| Compound | Space group | Method | Remark | E − E(P1) [meV atom⁻¹] |
|---|---|---|---|---|
| hexagonal TeS | P6₃mc, hexagonal | LDA | doubtful: it includes the strain energy of another functional's geometry | 453.8 |